Computed values

SevenNet-l3i5+D3(BJ) (machine-learned potential) predicts that Sn2PtS4Se2 (C2/m) has a min. optical phonon freq. at Γ (imag. as negative) of 49.18 cm^-1.
DFT (LDA) predicts that the (11$\bar{2}$0) surface of potassium yttrium tetrafluoride (R$\bar{3}$m) (5.9 Å film) has an E$_{vac}$ − E$_{CBM}$ of 1.3 eV.